Simulation summary

According to r2SCAN, Zr3As2 (Pnma) has a shear elastic modulus of 67.1 GPa, an E-modulus of 172 GPa, a Poisson's ratio σ of 0.28, a crystallographic density Dx of 6.96 g/cc, a hydrostatic bulk modulus of 133 GPa and an A^U of 0.45.
According to r2SCAN, hexagonal V3Ni12Al (P-6m2) has a shear elastic modulus of 103 GPa, an E-modulus of 269 GPa, a Poisson's ratio σ of 0.30, a crystallographic density Dx of 8.43 g/cc, a hydrostatic bulk modulus of 228 GPa and an A^U of 0.17.
At the r2SCAN level, hexagonal YNi2Ir3 (P6/mmm) shows a shear elastic modulus of 100 GPa, an E-modulus of 262 GPa, a Poisson's ratio σ of 0.31, a crystallographic density Dx of 13.9 g/cc, a hydrostatic bulk modulus of 228 GPa and an A^U of 0.09.
According to r2SCAN+U, monoclinic RbVP2O7 (P2_1/c) has a shear elastic modulus of 42.4 GPa, an E-modulus of 103 GPa, a Poisson's ratio σ of 0.22, a crystallographic density Dx of 3.42 g/cc, a hydrostatic bulk modulus of 59.8 GPa and an A^U of 0.60.
At the r2SCAN level, orthorhombic CaMg5Ga2 (Immm) shows a shear elastic modulus of 23.1 GPa, an E-modulus of 58.7 GPa, a Poisson's ratio σ of 0.27, a crystallographic density Dx of 2.71 g/cc, a hydrostatic bulk modulus of 42.6 GPa and an A^U of 2.8.
At the r2SCAN level, monoclinic Sr3InGa3 (C2/m) shows a shear elastic modulus of 23.1 GPa, an E-modulus of 57.3 GPa, a Poisson's ratio σ of 0.24, a crystallographic density Dx of 4.78 g/cc, a hydrostatic bulk modulus of 36.6 GPa and an A^U of 0.58.
According to r2SCAN, hexagonal Zr6Sn2Si (P-62m) has a shear elastic modulus of 66.7 GPa, an E-modulus of 168 GPa, a Poisson's ratio σ of 0.26, a crystallographic density Dx of 6.84 g/cc, a hydrostatic bulk modulus of 117 GPa and an A^U of 0.17.
At the r2SCAN level, monoclinic La8CuSn2 (C2/m) shows a shear elastic modulus of 12.6 GPa, an E-modulus of 33.7 GPa, a Poisson's ratio σ of 0.34, a crystallographic density Dx of 6.61 g/cc, a hydrostatic bulk modulus of 31.2 GPa and an A^U of 3.5.